## alpha-GaN, Si_Ga–V_Ga pair, net spin 1 μB at charge -1 and 0 μB at charge -2
DD-r²SCAN + one-dimensional multiphonon theory with HSE06 coupling results
remark: from an extrapolated curve; other routes probably dominate; such values missed their lab check badly, and real capture can be far faster
direct multiphonon capture cross-section at 300 K (hole capture at charge -2): 1.2e-21 cm²

## alpha-Al₂O₃, Tc_Al, net spin 2 μB at charge 0 and 1 μB at charge -1
r²SCAN + one-dimensional multiphonon theory with HSE06 coupling results
remark: such values missed their lab check badly, and real capture can be far faster
direct multiphonon capture cross-section at 300 K (electron capture at charge 0): 3.8e-20 cm²

## zinc-blende GaP (space group F-43m), Mn on Ga's site, net spin 4 μB at charge 0 and 5 μB at charge -1
HSE06 + one-dimensional multiphonon theory results
remark: from an extrapolated curve; other routes probably dominate; such values missed their lab check badly, and real capture can be far faster
direct multiphonon capture cross-section at 300 K (hole capture at charge -1): 2.7e-14 cm²
direct multiphonon capture cross-section at 150 K (hole capture at charge -1): 2e-14 cm²
direct multiphonon capture cross-section at 450 K (hole capture at charge -1): 3.7e-14 cm²
direct multiphonon capture coefficient at 300 K (hole capture at charge -1): 3.9e-07 cm³/s
activation energy of the capture cross-section near 300 K (hole capture at charge -1): 0.02 eV

## zinc blende SiGe (space group F4̄3m), V_Ge–V_Ge pair, an ordered alloy, net spin 1 μB at charge -1 and 0 μB at charge -2
HSE06 + one-dimensional multiphonon theory results
remark: the same atoms are lower as another defect; from an extrapolated curve; such values missed their lab check badly, and real capture can be far faster
direct multiphonon capture cross-section at 300 K (electron capture at charge -1): 4.2e-17 cm²
direct multiphonon capture cross-section at 150 K (electron capture at charge -1): 7.5e-18 cm²
direct multiphonon capture cross-section at 450 K (electron capture at charge -1): 7.7e-17 cm²
direct multiphonon capture coefficient at 300 K (electron capture at charge -1): 8.6e-10 cm³/s
activation energy of the capture cross-section near 300 K (electron capture at charge -1): 0.05 eV

## monoclinic Ga₂O₃, Ca_Ga, on the Ga site with 6 O neighbours at a mean 2.00 Å, net spin 1 μB at charge 0 and 0 μB at charge -1
HISS + one-dimensional multiphonon theory with HSE06 coupling results
remark: the host also self-traps holes; from an extrapolated curve; near or past the s-wave limit, so it only shows fast capture; such values missed their lab check badly, and real capture can be far faster
direct multiphonon capture cross-section at 300 K (hole capture at charge -1): 1.6e-12 cm²

## 4H-SiC, V_C–Hᵢ pair, on the quasi-cubic site of C, net spin 0 μB at charge +1 and 1 μB at charge 0
r²SCAN + one-dimensional multiphonon theory with HSE06 coupling results
remark: from an extrapolated curve; other routes probably dominate; such values missed their lab check badly, and real capture can be far faster
direct multiphonon capture cross-section at 300 K (electron capture at charge +1): 5e-17 cm²

## β-Si₃N₄, C_Si–V_N pair, on the N site with 3 Si neighbours at a mean 1.73 Å, net spin 1 μB at charge 0 and 0 μB at charge -1, in a metastable form at charge -1
HSE06 + one-dimensional multiphonon theory results
remark: depends on where the coupling is taken; such values missed their lab check badly, and real capture can be far faster
direct multiphonon capture cross-section at 300 K (electron capture at charge 0): 6.5e-15 cm²
direct multiphonon capture cross-section at 150 K (electron capture at charge 0): 7.6e-15 cm²
direct multiphonon capture cross-section at 450 K (electron capture at charge 0): 6.7e-15 cm²
direct multiphonon capture coefficient at 300 K (electron capture at charge 0): 9e-08 cm³/s
activation energy of the capture cross-section near 300 K (electron capture at charge 0): 0.00 eV

## MgO (space group Fm3̄m), Rh_Mg, net spin 1 μB at charge +2 and 0 μB at charge +1
HSE06 + one-dimensional multiphonon theory results
remark: other routes probably dominate; such values missed their lab check badly, and real capture can be far faster
direct multiphonon capture cross-section at 300 K (hole capture at charge +1): 2.2e-22 cm²
direct multiphonon capture cross-section at 150 K (hole capture at charge +1): 3e-23 cm²
direct multiphonon capture cross-section at 450 K (hole capture at charge +1): 5.4e-22 cm²
direct multiphonon capture coefficient at 300 K (hole capture at charge +1): 1.7e-15 cm³/s
activation energy of the capture cross-section near 300 K (hole capture at charge +1): 0.06 eV

## B4 ZnO, As_Zn, net spin 1 μB at charge +2 and 0 μB at charge +1
r²SCAN + one-dimensional multiphonon theory with HSE06 coupling results
remark: one charge is never the lowest (negative U); one vibration describes it poorly; from an extrapolated curve; near or past the s-wave limit, so it only shows fast capture; such values missed their lab check badly, and real capture can be far faster
direct multiphonon capture cross-section at 300 K (electron capture at charge +2): 1.2e-11 cm²

## zinc blende CdTe (space group F4̄3m), Ge_Cd, net spin 1 μB at charge +1 and 0 μB at charge 0
r²SCAN + one-dimensional multiphonon theory with HSE06 coupling results
remark: other routes probably dominate; such values missed their lab check badly, and real capture can be far faster
direct multiphonon capture cross-section at 300 K (electron capture at charge +1): 3.4e-15 cm²

## CuAu-I ordered GaInAs₂, Ag_Ga, net spin 1 μB at charge -1 and 0 μB at charge -2
DD-r²SCAN + one-dimensional multiphonon theory with HSE06 coupling results
remark: from an extrapolated curve; other routes probably dominate; depends on where the coupling is taken; such values missed their lab check badly, and real capture can be far faster
direct multiphonon capture cross-section at 300 K (hole capture at charge -2): 2.5e-22 cm²

## rhombohedral AlLaO₃, Co_Al, net spin 1 μB at charge +1 and 0 μB at charge 0
HISS + one-dimensional multiphonon theory with HSE06 coupling results
remark: other routes probably dominate; such values missed their lab check badly, and real capture can be far faster
direct multiphonon capture cross-section at 300 K (hole capture at charge 0): 1.2e-17 cm²

## ZrHfO₄ (space group Pc), Nᵢ, net spin 1 μB at charge -2 and 0 μB at charge -3
HSE06 + one-dimensional multiphonon theory results
remark: one charge is never the lowest (negative U); the same atoms are lower as another defect; the host also self-traps holes; from an extrapolated curve; other routes probably dominate; such values missed their lab check badly, and real capture can be far faster
direct multiphonon capture cross-section at 300 K (hole capture at charge -3): 7.9e-20 cm²
direct multiphonon capture cross-section at 150 K (hole capture at charge -3): 3.2e-20 cm²
direct multiphonon capture cross-section at 450 K (hole capture at charge -3): 2.6e-19 cm²
direct multiphonon capture coefficient at 300 K (hole capture at charge -3): 5.9e-13 cm³/s
activation energy of the capture cross-section near 300 K (hole capture at charge -3): 0.06 eV

## hexagonal La₂O₃, Ge_La, net spin 1 μB at charge 0 and 0 μB at charge -1, in a metastable form at charge 0
HSE06 + one-dimensional multiphonon theory results
remark: one charge is never the lowest (negative U); depends on where the coupling is taken; such values missed their lab check badly, and real capture can be far faster
direct multiphonon capture cross-section at 300 K (electron capture at charge 0): 3.5e-21 cm²
direct multiphonon capture cross-section at 150 K (electron capture at charge 0): 2.2e-22 cm²
direct multiphonon capture cross-section at 450 K (electron capture at charge 0): 3.7e-20 cm²
direct multiphonon capture coefficient at 300 K (electron capture at charge 0): 4e-14 cm³/s
activation energy of the capture cross-section near 300 K (electron capture at charge 0): 0.14 eV

## tetragonal TiSrO₃, Pd_Ti, net spin 1 μB at charge -1 and 2 μB at charge -2
HISS + one-dimensional multiphonon theory with HSE06 coupling results
remark: the carrier changes its orbital on the way; depends on the cell's size; may include a distortion of the host itself; from an extrapolated curve; other routes probably dominate; such values missed their lab check badly, and real capture can be far faster
direct multiphonon capture cross-section at 300 K (hole capture at charge -2): 8.1e-19 cm²

## m-HfO₂, V_O–V_O pair, on the O site with 4 Hf neighbours at a mean 2.20 Å and the O site with 4 Hf neighbours at a mean 2.20 Å, net spin 1 μB at charge -1 and 0 μB at charge -2
DD-r²SCAN + one-dimensional multiphonon theory with HSE06 coupling results
remark: the spin is unsure; a lower electronic state was found; other routes probably dominate; such values missed their lab check badly, and real capture can be far faster
direct multiphonon capture cross-section at 300 K (electron capture at charge -1): 1.5e-19 cm²

## sinoite (Si₂N₂O), Cu_Si, net spin 3 μB at charge 0 and 2 μB at charge -1
HISS + one-dimensional multiphonon theory with HSE06 coupling results
remark: a real capture probably passes through an excited state; from an extrapolated curve; near or past the s-wave limit, so it only shows fast capture; depends on where the coupling is taken; such values missed their lab check badly, and real capture can be far faster
direct multiphonon capture cross-section at 300 K (hole capture at charge -1): 1.4e-13 cm²

## ZB GaAs, O_As–V_As pair, net spin 0 μB at charge 0 and 1 μB at charge -1
r²SCAN + one-dimensional multiphonon theory with HSE06 coupling results
remark: one charge is never the lowest (negative U); the same atoms are lower as another defect; from an extrapolated curve; other routes probably dominate; such values missed their lab check badly, and real capture can be far faster
direct multiphonon capture cross-section at 300 K (hole capture at charge -1): 1.5e-19 cm²

## InGaZnO4 (space group P2/m), Li on Zn's site next to N on O's site, with its cations ordered, on the O site with 2 Ga + 2 Zn neighbours at a mean 2.03 Å, net spin 1 μB at charge +1 and 0 μB at charge 0
r²SCAN + one-dimensional multiphonon theory with HSE06 coupling results
remark: one charge is never the lowest (negative U); the spin is unsure; other routes probably dominate; such values missed their lab check badly, and real capture can be far faster
direct multiphonon capture cross-section at 300 K (electron capture at charge +1): 1.4e-15 cm²

## diamond cubic Si, Se_Si–Niᵢ pair, net spin 1 μB at charge +1 and 0 μB at charge 0
HSE06 + one-dimensional multiphonon theory results
remark: other routes probably dominate; such values missed their lab check badly, and real capture can be far faster
direct multiphonon capture cross-section at 300 K (electron capture at charge +1): 2e-22 cm²
direct multiphonon capture cross-section at 150 K (electron capture at charge +1): 1.1e-23 cm²
direct multiphonon capture cross-section at 450 K (electron capture at charge +1): 1.5e-21 cm²
direct multiphonon capture coefficient at 300 K (electron capture at charge +1): 4.1e-15 cm³/s
activation energy of the capture cross-section near 300 K (electron capture at charge +1): 0.13 eV

## α-quartz SiO₂ (space group P3₂21), C_O–Liᵢ pair, net spin 2 μB at charge +1 and 1 μB at charge 0, in a metastable form at charge +1
r²SCAN + one-dimensional multiphonon theory with HSE06 coupling results
remark: the pair isn't bound at some charges; from an extrapolated curve; depends on where the coupling is taken; such values missed their lab check badly, and real capture can be far faster
direct multiphonon capture cross-section at 300 K (hole capture at charge 0): 8.7e-15 cm²

## rutile TiO2 (space group P42/mnm), Rh on Ti's site, net spin 2 μB at charge +1 and 1 μB at charge 0, in a metastable form at charge +1 and 0
DD-r²SCAN + one-dimensional multiphonon theory with HSE06 coupling results
remark: depends on the cell's size; the host also self-traps holes; other routes probably dominate; such values missed their lab check badly, and real capture can be far faster
direct multiphonon capture cross-section at 300 K (hole capture at charge 0): 2.8e-17 cm²

## rutile SnO₂ (space group P4₂/mnm), substitutional vanadium impurity at the tin site, net spin 1 μB at charge 0 and 2 μB at charge -1
HISS + one-dimensional multiphonon theory with HSE06 coupling results
remark: other routes probably dominate; such values missed their lab check badly, and real capture can be far faster
direct multiphonon capture cross-section at 300 K (electron capture at charge 0): 7.4e-22 cm²

## wurtzite AlN (space group P6₃mc), S_N–V_Al pair, net spin 2 μB at charge 0 and 1 μB at charge -1, in a metastable form at charge -1
DD-r²SCAN + one-dimensional multiphonon theory with HSE06 coupling results
remark: from an extrapolated curve; other routes probably dominate; such values missed their lab check badly, and real capture can be far faster
direct multiphonon capture cross-section at 300 K (hole capture at charge -1): 5.6e-21 cm²